Simulation summary

We ran LAK on r²SCAN geometries on a Ga atom (bonded to 4 O at 1.81 to 1.90 Å) in amorphous In-Ga-Zn-O (In:Ga:Zn = 1:3:6) (defect-free, quenched sample 7) (remark: such values missed their lab check; a learned potential made the glass; the sign means little, as η is near 1) and found that its quadrupole interaction constant C_Q of the ⁷¹Ga nucleus is -12.3 MHz.
When the step along the [01-1] direction, of the type produced by an offcut toward (111), on the (211)-oriented surface of tungsten (space group Im-3m) (unreconstructed, one layer high, from the vicinal (433) surface with terraces 6.4 Å wide) is calculated with RPBE on rescaled PBEsol geometries (remark: the same calculation in r2SCAN+rVV10 missed its lab check; not converged with the slab's thickness or the k-mesh; depends on the convention for the terraces' area, here their perpendicular projection), the step formation energy E_step per unit cell along the step is 340 meV and the step line energy is 75.2 meV/Å.
We ran r²SCAN+rVV10 on the reaction O-H* + O-SiH(NMe2)2* → (O)2SiH(NMe2)* + HNMe2 (later ligand exchange; following O-H* + SiH(NMe2)3 → O-SiH(NMe2)2* + HNMe2; the grafted Si is bonded to one O of the surface) on hydroxylated HfO2(001) of the monoclinic phase, with 7.6 bridging OH groups per nm² (1.06 nm² cell) and found that its energy of the slab's highest occupied state with respect to vacuum prior to reaction is -5.28 eV, its slab LUMO energy relative to vacuum before the reaction step is -1.64 eV and its transition-state shift in the cell's outward dipole with respect to the surface before the reaction step is -0.16 e Å.
We ran ωB97M-V with measured sublimation enthalpies on the reaction Cu(hfac)2(g) + Si2H6(g) → Cu(s) + 2 SiH3OC(CF3)(CHC(CF3)(O))(g) (hfac: hexafluoroacetylacetonate) (remark: this method missed its lab check) and found that its ΔHr at 298 K is -1.64 eV.
When the reaction HCOOH* → HCO* + OH* on Ru(0001) precovered with 3.1 Me-amd per nm² (1.59 nm² cell, Me-amd: N,N'-dimethylacetamidinate) is calculated with rev-vdW-DF2 (remark: not checked against measurements; an adsorbed state may be short-lived), the ΔrE for separately adsorbed species is -0.59 eV.
We ran RPBE//rev-vdW-DF2 on the dissociation of adsorbed CH2CCHCCH2 to adsorbed CH2CCCCH2 and H on Sc/Si-terminated ScSi(010) (unit cell with c < a < b) and found that its activation energy from the adsorbed reactant is 1.19 eV.
We ran PBEsol on r²SCAN geometries on an extra W atom in hydrogenated amorphous silicon carbonitride (SiCN:H) with 21% H (charge 0, mean over cells' lowest sites) (remark: not checked against measurements; the glass is a bond-switching model; the guest binds to a flaw of the glass in some cells; the glass settled further in some cells) and found that its E_sol (ref. bulk W) is 1.26 eV and its solution energy relative to an isolated W atom is -7.88 eV.
We ran harmonic transition-state theory on RPBE//rev-vdW-DF2 on the step SiF4* → SiF3* + F* on F-precovered CsCl-type RuSi(110) (Ru/Si termination, 12.3 F nm⁻²) (0.97 nm² cell) (remark: the surface itself rearranges; the layer rearranges into a lower form than its reference; an adsorbed state may be short-lived; the layer has a lower arrangement that the search missed; counts from the reactant's rearranged layer; may include a further rebuilding of the surface; the reactant is unbound in this method, so this means little) and found that its log₁₀ of the forward rate constant kf (s⁻¹) at 200 °C is -17.4, its log₁₀ of the forward rate constant kf (s⁻¹) at 300 °C is -12.3 and its log₁₀ of the forward rate constant kf (s⁻¹) at 400 °C is -8.8.
We ran LAK on r²SCAN geometries on an In atom (bonded to 6 O at 2.06 to 2.37 Å) (the higher in coupling of 2 such) in amorphous ternary oxide containing indium and gallium in a mole ratio of 2 to 1 (defect-free, quenched sample 4) (remark: such values missed their lab check, which had only other elements; a learned potential made the glass) and found that its indium-115 quadrupolar coupling C_Q is 305 MHz.
When Rh(CH2CHCH2)3* → Rh(CH2CHCH2)2(CH2CHCH)* + H* on Rh(111) precovered with 7.6 CO/nm² (1.57 nm² cell) is calculated with RPBE//rev-vdW-DF2 (remark: any barrier to entering the layer is left out), the transition-state energy relative to the gas-phase reactant is 0.92 eV.
We ran r²SCAN on HSE06 geometries on manganese incorporated on the aluminum sublattice in wurtzite aluminum nitride (space group P63mc) (charge -1, spin 5/2, about C3v symmetry, nucleus: Al with 4 N at 1.89 Å, 4.99 Å from the atom with the most spin) (remark: the isotropic part lacks core polarization) and found that its isotropic hyperfine parameter a for ²⁷Al is 1.65 MHz and its axial part b of the aluminum-27 hyperfine interaction (A∥ = A_iso + 2b) is 0.27 MHz.
We ran ωB97M-V//r²SCAN+rVV10 on the reaction Mn* + 2 Cl* + N2H4(g) → Mn vacancy + MnCl2(N2H4)(g) at a top Mn atom (originally bonded to 5 Cl) on (10-14) surface of MnCl2 (1.58 nm² cell) (remark: not checked against measurements) and found that its overall reaction energy per atom removed is 1.92 eV.
We ran r²SCAN on an O atom (bonded to 2 In and 2 Zn; 3.81 Å from the defect) at interstitial H (charge +1; as a hydroxyl; nearest metals In at 2.4 Å, Zn at 2.6 Å, In at 2.6 Å, In at 2.9 Å and Ga at 3.0 Å) in amorphous In-Ga-Zn oxide (In:Ga:Zn = 3:1:1) (remark: such values missed their lab check; a learned potential made the glass) and found that its ¹⁷O NMR quadrupolar coupling parameter C_Q is 3.15 MHz and its asymmetry parameter of the nuclear quadrupole interaction is 0.53.
We ran harmonic transition-state theory on RPBE//rev-vdW-DF2 on the surface reaction H2O2(ads) → 2 OH(ads) on Ir(111) with 1.9 preadsorbed Cp ligands per nm² (1.61 nm² cell) (remark: the layer has a lower arrangement that the search missed) and found that its log10(k_rev/s⁻¹) at 300 °C, per site at unit coverages is -7.7.
We ran HSE06 (relaxed in HSE06) + transition-state theory with r²SCAN prefactors on low-density amorphous InGaZnO4 (mass density 5.53 g/cm³) containing an H_i defect (168-atom sample no. 4) (remark: a learned potential made the glass; the activation energy is too high, to judge by measurements; corrected for the glass's own relaxation) and found that its log D (base 10, D in cm²/s) for the +1 charge state at 100 °C is -19.2.
We ran DD-r²SCAN on a defect pair of zirconium incorporated on the aluminum sublattice and zirconium incorporated on the aluminum sublattice in α-aluminium oxide (in its lowest form at each charge) (remark: the spin is unsure; its two charges lie on unlike sites or axes; not checked against measurements) and found that its (0/−) acceptor level above the valence band is 7.83 eV, its pressure coefficient of the (0/-1) charge transition level with respect to the valence band edge is 21 meV/GPa and its shift per unit pressure of the (0/-1) trap depth measured from the conduction band edge, EC − ET is 29 meV/GPa.
We ran ωB97M-V/SMD//B3LYP-D4 on the aqueous cleavage of the Si-H bond of SiH3-H by OH⁻ with N(CH3)4⁺ (3 further explicit waters, etchant at 1 mol/L, its parts already together, associative path) (remark: this method missed its lab check; the change with temperature is unreliable; rough, as its top isn't a saddle) and found that its largest free energy barrier at 80 °C measured from the reactants or any preceding minimum is 52.3 kJ mol⁻¹ and its log10 of the pseudo-first-order Eyring rate constant per bond in s⁻¹ at 80 °C and 1 mol/L preassociated etchant is 5.1.
When interstitial Cl in amorphous In-Ga-Zn oxide (In:Ga:Zn = 2:1:2) (charge -1, as a chloride ion, with Cl bonded to Zn at 2.36 Å, In at 2.58 Å, In at 2.83 Å) is calculated with r²SCAN (remark: a learned potential made the glass), the highest harmonic LVM wavenumber of the defect in a rigid host is 270 cm^-1 and the Bader charge on that Cl atom is -0.66 e.
When an O atom (bonded to 4 Zn; 3.33 Å from the defect) (the higher in coupling of 2 such) at an O vacancy (charge 0; the missing O was bonded to 1 In and 3 Zn; nearest metals Zn at 1.7 Å, Zn at 1.7 Å, Zn at 1.7 Å, In at 2.5 Å and In at 3.4 Å) in amorphous ternary oxide containing indium and zinc in a mole ratio of 1 to 5 is calculated with HSE06 on r²SCAN geometries (remark: such values missed their lab check; a learned potential made the glass; the sign means little, as η is near 1), the ¹⁷O NMR quadrupolar coupling parameter C_Q is 1.76 MHz.
We ran HSE on Ga on Si's site next to Sn on Si's site in α-quartz SiO2 (space group P3221) (charge 0, spin 1/2, about C1 symmetry, nucleus: Ga with 4 O at 1.75 to 1.98 Å, part of the defect, 1.98 Å from the atom with the most spin) and found that its ⁶⁹Ga nuclear quadrupole coupling eQV_zz/h is 66.0 MHz, its nuclear quadrupole coupling asymmetry η is 0.20, its net unpaired spin inside the atomic Voronoi polyhedron is -0.009 electrons, its spin-up minus spin-down s occupation in the atom's PAW sphere is -0.003 electrons, its Np↑ − Np↓ in the atom's PAW sphere is -0.009 electrons and its integrated d spin density inside the atomic PAW sphere is -0.001 electrons.
When the first-order saddle point on the gas-phase ligand-exchange pathway from SiCl(CH2CH3)2(CH3) + Zn(C2H5)2 to SiCl(CH2CH3)3 + Zn(C2H5)(CH3) (singlet path) is calculated with ωB97X-D3(BJ), the Si-C distance (breaking bond) is 2.24 Å, the Si-C Mayer bond order (breaking bond) is 0.50, the Zn-C distance (breaking bond) is 2.49 Å, the Zn-C Mayer bond order (breaking bond) is 0.14, the forming Si–C bond length is 1.99 Å and the Mayer bond order of the incipient Si···C bond is 0.89.
We ran rev-vdW-DF2 on adsorbed TaCl5 on Si-terminated TaSi2(10-12) carrying 6.5 pre-adsorbed I per nm² (1.53 nm² cell) (remark: this method missed its lab check on clean surfaces; the surface itself rearranges; an adsorbed state may be short-lived; the search may have missed a lower arrangement of the layer; the clean surface was searched harder than the layer; it binds differently on the clean surface) and found that its ΔΔE_ads vs. clean surface (positive = weaker binding) is 1.29 eV.
We ran r²SCAN on interstitial F at the perfect screw dislocation in germanium (space group Fd-3m) (Burgers vector 1/2⟨110⟩, line along ⟨110⟩, core structure: glide set, reconstructed with a double period, one defect per 16.1 Å of line) (remark: this method missed its lab check in Si; the clean dislocation would itself be charged) and found that its binding energy to the dislocation, positive if they attract, Fermi level 48% of the way up the gap, charge +1 at the core and -1 in the bulk is 0.78 eV.
When a Zn atom (bonded to 4 O; 3.57 Å from the defect) at an O vacancy (charge +2; the missing O was bonded to 2 In and 2 Zn; nearest metals Zn at 2.1 Å, In at 2.3 Å, In at 2.3 Å, Zn at 2.4 Å and Zn at 3.5 Å) in amorphous In-Ga-Zn-O (In:Ga:Zn = 2:1:3) is calculated with r²SCAN (remark: such values missed their lab check; a learned potential made the glass), the C_Q(⁶⁷Zn) is 10.9 MHz and the asymmetry parameter of the nuclear quadrupole interaction is 0.59.
When diffusive transport of nickel along the Rh(111)/TiN(111) coincidence interface (TiN terminated by Ti) (matched at 16:13 surface cells, rotated by 13.9°, TiN strained by -0.4% and -0.4%) is calculated with r²SCAN (remark: this method missed its lab check; an idealized interface; metastable, as the host can rebuild around the defect), the Q along [-101] (formation + migration) is 3.19 eV, the Q along [1-21] (formation + migration) is 3.19 eV, the minimum activation energy over directions, referenced to bulk diffusion is -0.24 eV and the Qgb − Qv + E_seg (minimum over directions, E_seg < 0 for segregation) is -0.37 eV.
When the etch step (*N)(*O)2Si(NH2) + HF(g) + NH3(g) → (*O)2SiF(NH2) + *NH + NH3(g) (HF breaking the Si-N back bond, with NH3 as the proton's relay) on a-Si2N2O slab carrying 1.7 NH2, 3.4 OH and 3.4 NH per nm² of surface (at the Si that starts bonded to O at 1.63, O at 1.64, N at 1.71 and N at 1.72 Å, whose 1.72 Å bond breaks, 1.18 nm² cell) is calculated with HSE06-D3(BJ)//r²SCAN+rVV10 (remark: not checked against measurements; a proton is already shared or passed in the adsorbed state; one patch of a glass that a learned potential made; one site of one small amorphous model; other bonds change too; the surface is metastable, as it has a lower form), the E(slab with both reactants co-adsorbed) − E(slab) − ΣE(isolated molecules) is -1.60 eV.
When Ni(PF3) at Ni-terminated Ni2Si(100) (δ phase, b < a < c axis convention) precovered by 15.3 Si per nm² (1.05 nm² cell) is calculated with optB88-vdW//rev-vdW-DF2 (remark: the same calculation in rev-vdW-DF2 missed its lab check on clean surfaces), the reaction energy to form it from solid nickel and gaseous HF, PH3 and H2 is -3.13 eV and the ΔΔE_ads vs. clean surface (positive = weaker binding) is 0.01 eV.
When a defect pair of yttrium incorporated on the tin sublattice and a tin vacancy in α-stannous oxide (charge -1, atom: Y with 5 O at 2.18 to 2.28 Å, part of the defect) is calculated with r²SCAN, the ground-state Bader charge of Y is 2.17 e.
When SiH2I adsorbed on Co/Si-terminated CoSi(100) precovered with 1.9 ethylcyclopentadienyl groups per square nanometre (1.56 nm² cell) is calculated with r²SCAN+rVV10//rev-vdW-DF2 (remark: the same calculation in rev-vdW-DF2 missed its lab check on clean surfaces; the slab's lower magnetic state isn't used; the clean surface's cell may differ in width), the ΔΔE_ads vs. clean surface (positive = weaker binding) is -0.03 eV.
We ran HSE on Sc on Mg's site next to Ti on Mg's site in MgO (space group Fm-3m) (in its lowest form at each charge) (remark: the pair may not be bound; the supercell may bias an open shell's anisotropy; not checked against measurements) and found that its ΔE^f (q = +2, EF = Ev, hydrostatic, ΔV/V0 = -1.5%) is 125 meV, its ΔE^f (q = +2, EF = Ev, hydrostatic, ΔV/V0 = +1.5%) is -118 meV, its formation energy shift for q = +2 at EF = EV under -2% in-plane biaxial strain on (001), energetically preferred orientation is 328 meV, its formation energy shift for q = +2 at EF = EV under +2% in-plane biaxial strain on (001), energetically preferred orientation is -184 meV, its ΔE_form (-1% strain, uniaxial stress ∥ [110], q = +2, EF at VBM, most stable orientation) is 114 meV and its ΔE_form (+1% strain, uniaxial stress ∥ [110], q = +2, EF at VBM, most stable orientation) is 27 meV.
We ran ωB97M-V//ωB97X-D3(BJ) on the gas-phase dissociation TiF3(NMe2)⁺ → TiF3 + NMe2⁺ (rearranged) (remark: not checked against measurements; unsure, as CCSD(T) disagrees) and found that its dissociation energy (T = 0 K) is -0.02 eV.
When the reaction RuF5* + AlCl3* → AlCl3F* + RuF4* on the Al/Ru-terminated RuAl(110) surface is calculated with r²SCAN+rVV10//rev-vdW-DF2 (remark: the same calculation in rev-vdW-DF2 missed its lab check; the path may rise further; only an estimate, as no saddle converged; the slab's lower magnetic state isn't used; further bonds break past the saddle; the top lies below the separated reactants or products), the Ea relative to separately adsorbed reactants is -0.02 eV.